Mo₁₈Zr₁₈ON₁₇ (space group P4mm), no spin
functional: r2SCAN
ρ: 8.29 g/cm3
atomisation energy per atom: 6.65 eV/atom
total DOS at the Fermi energy: 0.375 per eV per atom